{"compound": "Ta₃W₂Mo", "space_group": "#65", "system": "+1% biaxial strain in the (100) plane", "method": "DFT-r2SCAN", "mean density of states in a window of roughly ±0.4 eV centred on EF [states/eV per atom]": 0.752, "half-trace of the in-plane stress tensor (compression negative) [GPa]": 2.423}
{"compound": "Hf₂WSe₃Te₃", "space_group": "#156", "method": "DFT-HSE06", "computed energy band gap [eV]": 0.00}
{"compound": "ZrV2S4", "space_group": "Cm", "method": "DFT-r2SCAN", "net spin moment [Bohr magnetons per atom]": 0.00}
{"compound": "Fr₄Mg₂Se₃S", "space_group": "#8", "method": "DFT-PBEsol", "atomic volume [Å³ per atom]": 36.6}
{"compound": "Au₂CoSn", "space_group": "#216", "method": "DFT-HSE06", "mean density of states in a window of roughly ±0.2 eV centred on EF [states/eV per atom]": 0.202, "DOS spin polarization near EF [%]": -11.76, "maximum spin magnetic moment on a single atom [μB]": 1.974}
{"compound": "CrGa3", "space_group": "I4/mmm", "method": "DFT-r2SCAN", "remark": "not the ground state", "net spin moment [Bohr magnetons per atom]": 0.65}
{"compound": "Ti₂SnS₃Se₃", "space_group": "#156", "system": "-1.5% uniaxial strain along [1-100]", "method": "r2SCAN+rVV10", "cell parameter a [Å]": 3.533, "lattice constant c [Å]": 18.03, "mass per unit volume [g/cm^3]": 4.622, "mean NN distance [Å]": 2.515, "shortest Se–neighbor distance in the first coordination shell [Å]": 2.542, "first-shell Se bond distance (max.) [Å]": 2.585}
{"compound": "ScLiAlSn", "space_group": "#47", "method": "DFT-PBEsol", "transverse wave speed cT in a polycrystalline solid [km/s]": 3.472, "Debye temperature from elastic wave velocities [K]": 429.9}
{"compound": "Mo4Co3Ir", "space_group": "Pmm2", "method": "PET-OMat-S (machine-learned potential)", "remark": "without LO-TO splitting", "ω_max(Γ) [cm⁻¹]": 248}
{"compound": "Cs₂CuTe₂", "space_group": "#12", "system": "on the lattice of Cs2PdTe2", "method": "OFR2", "mean density of states in a window of roughly ±0.2 eV centred on EF [states/eV per atom]": 0.445}
{"compound": "Cs2NpI6", "space_group": "Fm-3m", "method": "DFT-PBEsol", "atomic volume [Å³ per atom]": 44.8}
{"compound": "La2CrAlO6", "space_group": "P4/mmm", "system": "on the lattice of Ac2CrAlO6", "method": "CHGNet 0.3.0 (machine-learned potential)", "C44 [GPa]": 71.23, "VRH Poisson's ratio": 0.304, "isotropic aggregate VP [km/s]": 6.266, "transverse wave speed cT in a polycrystalline solid [km/s]": 3.323, "Debye temperature from elastic wave velocities [K]": 480.2}
{"compound": "C4H12F4O2S2Sn2", "space_group": "P-1", "system": "at 6 GPa", "method": "r2SCAN+D3(BJ)", "softest optical mode frequency at q = 0 (negative if unstable) [cm⁻¹]": 72.87}
{"compound": "Fe₄SnC₂Se", "space_group": "#187", "method": "LAK", "mean density of states in a window of roughly ±0.2 eV centred on EF [states/eV per atom]": 0.616, "DOS spin polarization near EF [%]": -25.56, "maximum spin magnetic moment on a single atom [μB]": 3.151}
{"compound": "MgCdZn₂Se₄", "space_group": "#119", "method": "MACE-MPA-0 (machine-learned potential)", "softest optical mode frequency at q = 0 (negative if unstable) [cm⁻¹]": -50.65}
{"compound": "MgMnSn₂O₆", "space_group": "#146", "method": "SevenNet-l3i5 (machine-learned potential)", "C44 [GPa]": 48.81, "VRH Poisson's ratio": 0.317, "isotropic aggregate VP [km/s]": 6.186, "transverse wave speed cT in a polycrystalline solid [km/s]": 3.203, "Debye temperature from elastic wave velocities [K]": 464.4}
{"compound": "TiNi₆Ga", "space_group": "#123", "method": "DFT-r2SCAN", "mean density of states in a window of roughly ±0.2 eV centred on EF [states/eV per atom]": 0.765}
{"compound": "Fe2Ni9Si", "space_group": "P4/mmm", "method": "MACE-MPA-0 (machine-learned potential)", "C44 [GPa]": 130.2, "VRH Poisson's ratio": 0.300, "isotropic aggregate VP [km/s]": 6.345, "transverse wave speed cT in a polycrystalline solid [km/s]": 3.391, "Debye temperature from elastic wave velocities [K]": 506.5}
{"compound": "COSe", "space_group": "#160", "method": "AFQMC", "crystal binding energy relative to isolated atoms [eV per atom]": 4.622}
{"compound": "LaOH", "space_group": "R-3m", "method": "DFT-r2SCAN", "formation energy [eV per atom]": -2.45}
{"compound": "Na₂LiAsSe₄", "space_group": "#82", "method": "WC", "formation energy [eV per atom]": -0.67}
{"compound": "MoNi₉Bi₂", "space_group": "#123", "method": "MACE-MPA-0 (machine-learned potential)", "formation energy [eV per atom]": 0.10}
{"compound": "YLuTa2N4O2", "space_group": "Fmm2", "system": "on the lattice of LaLuTa2N4O2", "method": "DFT-r2SCAN", "computed energy band gap [eV]": 1.40}
{"compound": "Sc4Ir2Mg", "space_group": "R-3m", "system": "on the lattice of Sc4Ir2Zn", "method": "DFT-PBEsol", "mean density of states in a window of roughly ±0.2 eV centred on EF [states/eV per atom]": 0.822}